Simulation summary

RPBE predicts that WC in P6̄m2 (WC prototype, tensile loading in the [21̄1̄0] direction at fixed hydrostatic pressure P = 4 GPa, other stresses relaxed, stress and strain referenced to equilibrium at P) has a true tensile stress (at 1% tensile strain) of 5.85 GPa, a true tensile stress (at 2.5% tensile strain) of 14.0 GPa, a true tensile stress (at 5% tensile strain) of 25.7 GPa, a true tensile stress (at 7.5% tensile strain) of 35.8 GPa, a true tensile stress (at 10% tensile strain) of 44.2 GPa and a true tensile stress (at 12.5% tensile strain) of 50.7 GPa.
TASK gives a silicon vacancy near the interface of SiO₂ with the (001) surface of relaxed Si₀.₅Ge₀.₅ (0.8 Å into the Si0.5Ge0.5 from interface 2, at a site bonded to 1 Ge + 2 O + 1 Si) (remark: one site in one model; includes a wider rearrangement of the stack; the same calculation in HSE06 missed its lab check) an effective correlation energy U (charge +1) of 0.16 eV.
DFT-r2SCAN gives an In atom (bonded to 5 O; 2.51 Å from the defect) at interstitial H (charge -1; as a hydroxyl; nearest metals Zn at 2.4 Å, Zn at 2.4 Å, Zn at 2.4 Å, Zn at 2.4 Å and In at 2.5 Å) in amorphous In-Zn-O with In:Zn = 1:2 (remark: such values missed their lab check, which had only other elements; a learned potential made the glass; it may ionize in a larger cell; metals trap two of the electrons, and in HSE06 such forms are almost never as stable as charge +1) a quadrupole coupling C_Q of ¹¹⁵In of 310 MHz and a field-gradient asymmetry η of 0.46.
RPBE on r²SCAN geometries predicts that the K(V) defect in VN in P6̄m2 (rich limits from the elemental reference phases or the onset of spontaneous vacancy formation, neglecting secondary compound phases) (remark: not checked against measurements; a structure wasn't relaxed in its final electronic state) has a solution energy (V-rich, K from bulk K) of 9.66 eV and a solution energy (N-rich, K from bulk K) of 7.72 eV.
DFT-HSE06 predicts that a nearest-neighbor As(C)–Cᵢ pair in diamond (C) (charge +2, spin 1/2, about Cs symmetry, nucleus: C with 4 C at 1.52 to 1.55 Å, 2.29 Å from the atom with the most spin, mean of 2 alike) has a principal ¹³C hyperfine value (smallest in size) of 25.3 MHz, a principal ¹³C hyperfine value (middle in size) of 26.0 MHz, a principal ¹³C hyperfine value (largest in size) of 41.0 MHz and a core-polarization part of the isotropic ¹³C hyperfine coupling of -4.53 MHz.
DFT-HSE06 gives the Sc(Y) defect in cubic Y₂O₃ in Ia3̄ (charge +1, spin 1/2, on the Y site with 6 O at a mean 2.28 Å, about C1 symmetry, nucleus: O with 4 Y at 2.23 to 2.35 Å, 2.98 Å from the atom with the most spin) a principal ¹⁷O hyperfine value (smallest in size) of 1.83 MHz, a principal ¹⁷O hyperfine value (middle in size) of 1.89 MHz, a principal ¹⁷O hyperfine value (largest in size) of -12.6 MHz and a core-polarization part of the isotropic ¹⁷O hyperfine coupling of 3.99 MHz.
RPBE + transition-state theory with a kT/h prefactor gives a N3≡Si• dangling bond near the Si₃N₄/GaN(11̄00) interface (4.5 Å into the amorphous Si3N4 from interface 1, total charge 0, reaction: Si• + H2 → Si-H + H) (remark: one path at one site in one model; the released atom ends up bonded, not free; not checked against measurements) a log10 of the zero-point-corrected forward rate per second (at 125 °C) of 8.7 and a log10 of the zero-point-corrected forward rate per second (at 400 °C) of 10.6.
DFT-HSE06 gives a regular Si-Si bond with added H and NH2 near the interface of nitrided SiO2 on Si(001) (in the silicon, 1.2 Å away from interface 1) (remark: one site in one model; shallow levels aren't counted; a lower structure may be missing) a stable charge across the gap of Si of 0.00 e.
ωB97M-V/SMD//B3LYP-D4 gives H₃PO₄-mediated In–N bond scission in the InN model cluster InF₂(H₂O)-NHIn(OH)₂(H₂O) in water (pathway with the entering group first bound to the metal, at 1 M etchant with 3 more explicit waters) (remark: this method missed its lab check; the change with temperature is unreliable; the metal has fewer neighbors than in many solids, so may react far more easily than its film; the metal may hold too few waters; ωB97M-V's barriers on metals are below measured ones; forms with a further bridge, which can be much lower, were left out) a Gibbs energy barrier at 80 °C (largest rise from the reactants or any minimum reached first, even off the path) of 87.8 kJ/mol, a log10 of the Eyring rate per bond in s⁻¹ (80 °C, 1 mol/L of etchant) of -0.1, a Gibbs energy barrier at 160 °C (largest rise from the reactants or any minimum reached first, even off the path) of 90.7 kJ/mol and a log10 of the Eyring rate per bond in s⁻¹ (160 °C, 1 mol/L of etchant) of 2.0.
DFT-HSE06 gives wurtzite GaN alloyed with Zn and Sn at 25% and 25% of the cation sites, respectively (zero pressure, one Ga₂₄Zn₁₂Sn₁₂N₄₈ SQS) (remark: the same calculation in r2SCAN+rVV10 missed its lab check) an optical permittivity perpendicular to c of 5.80 and an optical permittivity along c of 5.98.
RPBE on rescaled rev-vdW-DF2 geometries gives the atomic N adsorbate on the Ru(101̄1) slab (1.5 N atoms per nm², energetically preferred site) (remark: the same calculation in rev-vdW-DF2 missed its lab check on pure metals) an adsorption energy (N taken from gaseous NH3 minus 3/2 H2, negative if exothermic) of 0.12 eV.
optB88-vdW//rev-vdW-DF2 gives the reaction Ni(CH3CH(CH2)CH3)Cl* + H* → NiCl* + CH3CH(CH3)CH3* on Al-terminated NiAl(100) (remark: this method puts whole depositions too far uphill) a reaction energy (each species adsorbed separately) of 0.36 eV.
DFT-r2SCAN predicts that an O atom (bonded to 3 In and 1 Zn at 1.98 to 2.24 Å) in amorphous In-Ga-Zn oxide (In:Ga:Zn = 2:3:1) (defect-free, quenched sample 3) (remark: such values missed their lab check; a learned potential made the glass) has a quadrupole coupling C_Q of ¹⁷O of 2.28 MHz and a field-gradient asymmetry η of 0.83.
LAK on r²SCAN geometries predicts that a Zn atom (bonded to 4 O; 2.31 Å from the defect) at interstitial H (charge -1; as a hydroxyl; nearest metals Zn at 2.2 Å, Zn at 2.3 Å, Zn at 2.3 Å, Zn at 2.4 Å and Zn at 2.5 Å) in amorphous Ga-Zn-O with Ga:Zn = 1:5 (remark: such values missed their lab check; a learned potential made the glass; it may ionize in a larger cell; metals trap two of the electrons, and in HSE06 such forms are almost never as stable as charge +1) has a quadrupole coupling C_Q of ⁶⁷Zn of -20.8 MHz.
HSE06 on r²SCAN geometries gives an O atom (bonded to 2 Ga and 1 Zn; 1.97 Å from the defect) at interstitial H (charge +1; as a hydroxyl; nearest metals Ga at 2.4 Å, Zn at 2.4 Å, Ga at 2.6 Å, Ga at 3.1 Å and Ga at 3.3 Å) in amorphous Ga-Zn-O with Ga:Zn = 2:1 (remark: such values missed their lab check; a learned potential made the glass) a quadrupole coupling C_Q of ¹⁷O of -4.90 MHz.
DFT-HSE06 gives C on N's site next to a vacancy of B in BN in F-43m (charge 0, spin 1, about C3v symmetry) (remark: such values missed their lab check; not corrected for spin contamination) a zero-field splitting D (spin-spin part only) of 4836 MHz and a size of the zero-field splitting E (spin-spin part only) of 0.00 MHz.
DFT-r2SCAN gives In on Hf's site next to Ti on Hf's site in monoclinic HfO2 in P21/c (charge -1) a Bader charge of O (one atom 3.1 Å from the defect's centre) of -1.32 e, a Bader charge of Hf (one atom 3.1 Å from the defect's centre) of 2.65 e, a Bader charge of O (one atom 3.2 Å from the defect's centre) of -1.33 e, a Bader charge of O (one atom 3.6 Å from the defect's centre) of -1.33 e, a Bader charge of O (one atom 3.9 Å from the defect's centre) of -1.34 e and a Bader charge of O (mean over 2 atoms 4.1 Å from the defect's centre) of -1.35 e.
DFT-PBEsol gives the band of the C-H stretch of CH bonded to two C and Hf (5 modes per cell) at the reacting site after the step O-Hf(C5H5)(NMe2)(OH)* + H2O → O-Hf(C5H5)(OH)2* + HNMe2 (earlier: HfCp(NMe2)3 binds at O-H and loses NMe2 as HNMe2, then H2O replaces the grafted group's NMe2 with OH, releasing HNMe2) on alpha-cristobalite SiO₂ (101) surface carrying 4.9 × 10¹⁴ single silanols/cm² (1.6 nm² per periodic cell) (remark: not checked against measurements; the product may have lower forms) an infrared intensity (per cell, field normal to the surface) of 0.5 km/mol.
HSE06 on r²SCAN geometries predicts that an O atom (bonded to 2 In, 1 Ga and 1 Zn; 3.28 Å from the defect) at two interstitial H from a split H2 (charge 0; as one H on metal and a hydroxyl; the metals nearest to either H are Zn at 1.6 Å, Ga at 2.5 Å, Zn at 2.5 Å, Ga at 3.2 Å and In at 3.7 Å) in InGaZnO₄ (amorphous, low density, 4.75 g/cm³) (remark: such values missed their lab check; a learned potential made the glass) has a quadrupole coupling C_Q of ¹⁷O of -3.89 MHz.
DFT-r2SCAN predicts that the Clᵢ defect in Ti₂N in P4₂/mnm (ground-state site, Cl displaces host N from its site, 6-fold Ti coordination, ejected N off the lattice) has a shortest Cl-Ti distance of 2.22 Å and a distance of Cl from the nearest ideal N site (a vacated one) of 0.03 Å.
DFT-r2SCAN predicts that a self-supporting film (orientation (112), thickness 0.94 nm) of Al₃Hf in I4/mmm (D0₂₂ structure, 4 atomic layers, 300 K, current along [111̄], by projection on atomic spheres) has a share of the ballistic conductance (layer 1 from the top, Al/Hf) of 32.7 % and a share of the ballistic conductance (layer 2 from the top, Al/Hf) of 17.3 %.
LAK on r²SCAN geometries predicts that Mg-substituted 3C-SiC (F-43m) at a doping level of 1.5×10²¹ atoms/cm³ (3.12% of C lattice positions) (periodic dopant array, charge state q = 0, cell fixed to the undoped r2SCAN lattice, local symmetry 3m, no SOC) (remark: not checked against measurements; another form is close in energy, and other methods may prefer it) has a shift of the valence band edge on doping (aligned at the host's cores) of -0.172 eV, a spectral weight kept by the valence band edge of 78 %, a share of the valence band edge on Mg of 0.3 %, a shift of the conduction band edge on doping (aligned at the host's cores) of -0.021 eV, a spectral weight kept by the conduction band edge of 86 % and a share of the conduction band edge on Mg of 3.1 %.
LDA on r²SCAN+rVV10 geometries gives a free-standing (0001) film of 7 cation layers cut from wurtzite (P63mc) GaN (2×2 cell, with 3 × (OH⁻ added on the positive face and H⁺ added on the negative face), doped with 1 Y for Ga per 35 Å² cell, dopants in the middle layers) (remark: not checked against measurements; sensitive to the arrangement of H; its sign can depend on which middle layer the dopants took) a change on doping in the vacuum-level step (polarization's positive face minus polarization's negative face) of -0.08 eV.
PBE0-D3(BJ)/SMD//B3LYP-D4 predicts that Ge–O bond cleavage in GeCl₂(OH)-OGeH₃ (a cluster model of GeO₂) by HF together with H₃O⁺ in aqueous solution (1 M pre-complexed etchant, +3 explicit H2O, associative route) (remark: this method missed its lab check) has a Gibbs energy of the reactant complex relative to the separated reactants (25 °C) of 21.8 kJ/mol.